DFT results

crystal	symmetry	functional	result
Sr7Sn(BO3)6	R-3, No. 148	DFT-HSE06	calculated least direct gap 5.74 eV; density 4.26 g/cm³; energy above competing phases -4 meV/atom
Cs2K2MgIn2As4	Pccm, No. 49	DFT-HSE06	calculated least direct gap 1.47 eV
Ca2HfTiO6	R3, No. 146	DFT-HSE06	calculated least direct gap 5.65 eV
Cs2ZnTiTe4	Fddd	DFT-HSE06	calculated least direct gap 2.13 eV; calculated band gap with spin-orbit coupling 2.02 eV
magnesium sulfide (MgS)	P6_3/mmc, No. 194	DFT-HSE06	calculated least direct gap 4.71 eV
Y2MgBe2Si2O10	P2_1/c, No. 14	DFT-HSE06	calculated least direct gap 6.83 eV
Cu2BeGeSe4	I-4, No. 82	DFT-HSE06	calculated least direct gap 1.44 eV; calculated band gap with spin-orbit coupling 1.30 eV
GaZrAsO6	P312, No. 149	DFT-HSE06	calculated least direct gap 5.13 eV; calculated band gap with spin-orbit coupling 4.92 eV; density 5.86 g/cm³; energy above competing phases 61 meV/atom
CaCdFeGaO5	P2_12_12_1, No. 19	r²SCAN+U	calculated least direct gap 2.43 eV
K2NaMoO5	Pbcm, No. 57	r²SCAN+U	calculated least direct gap 1.92 eV
AlGeTaO6	P4_2nm, No. 102	DFT-HSE06	calculated least direct gap 3.79 eV; calculated band gap with spin-orbit coupling 3.79 eV
Ga2Si2O7	C2/c, No. 15	DFT-HSE06	calculated least direct gap 5.98 eV
NaSiB3	R-3m, No. 166	DFT-HSE06	calculated least direct gap 3.56 eV
PbBe4HfO7	P63mc	DFT-r2SCAN	calculated least direct gap 4.52 eV
titanite-type CaAlTaO5	-	DFT-HSE06	calculated least direct gap 5.70 eV; density 5.38 g/cm³; energy above competing phases -7 meV/atom
Zn2Ga2S5	P1	DFT-HSE06	calculated least direct gap 2.77 eV; calculated band gap with spin-orbit coupling 2.76 eV